First-principles data

DFT-PBEsol gives Na3ZnF6 (space group R3) (on the lattice of Na3HgF6) a lowest ω_opt(Γ) (< 0 if imaginary) of 98.05 cm⁻¹.
DFT-PBEsol predicts that tetragonal Y6Pd2LiAg3 (space group I4mm, tetragonal) has a lowest ω_opt(Γ) (< 0 if imaginary) of 39.84 cm⁻¹.
EAM (force field) predicts that tetragonal CuPt (space group P4/mmm, tetragonal) has a lowest ω_opt(Γ) (< 0 if imaginary) of 152.9 cm⁻¹.
DFT-r2SCAN predicts that tetragonal V8SiGe3 (space group P422, tetragonal) has a lowest ω_opt(Γ) (< 0 if imaginary) of 83.14 cm⁻¹.
HSEsol predicts that tetragonal Ti3Zn2Si (space group P4/mmm, tetragonal) has a lowest ω_opt(Γ) (< 0 if imaginary) of 112.7 cm⁻¹.
DFT-PBEsol gives trigonal Ni2AuSn2 (space group P3m1, trigonal) (at 3 GPa) a lowest ω_opt(Γ) (< 0 if imaginary) of 70.85 cm⁻¹.
DFT-r2SCAN predicts that rhombohedral TaWMoAs3 (space group R3, rhombohedral) (in the unit cell of TaWMoP3) has a lowest ω_opt(Γ) (< 0 if imaginary) of 137.1 cm⁻¹.
SOGGA gives orthorhombic InGa2AlAs4 (space group Pmm2, orthorhombic) (+0.8% equibiaxial strain in (100)) a lowest ω_opt(Γ) (< 0 if imaginary) of 50.03 cm⁻¹.